Computed values

formula & space group & system & functional & remark & surface energy σ [J m⁻²] \\
\hline
Bi3CuO6 & P2/m & (111) surface & r2SCAN+U+rVV10 & - & 0.60 \\
platinum aluminum oxide (Pt$_{3}$AlO$_{2}$) & R$\bar{3}$m, #166 & (01$\bar{1}$5) surface & r²SCAN & - & 1.46 \\
Mg$_{2}$SiO$_{4}$ & I4/mmm, #139 & (101) surface & r²SCAN & perhaps lowered by a distortion & 0.47 \\
beta-TeO$_{3}$ & - & (11$\bar{2}$6) surface & r²SCAN & - & 1.34 \\
AlSi$_{5}$B$_{23}$ & Cm, #8 & (001) surface & r2SCAN+rVV10 & may be polar & 2.44 \\
BaGeAs2 & I-42d & (211) surface & r²SCAN & may be polar & 0.57 \\
Mn$_{3}$SbAs & P3m1, #156 & (01$\bar{1}$2) surface & r2SCAN+rVV10 & - & 0.89 \\
LiNbO3-type NiTiO$_{3}$ & - & (11$\bar{2}$3) surface & r2SCAN+U & - & 1.66 \\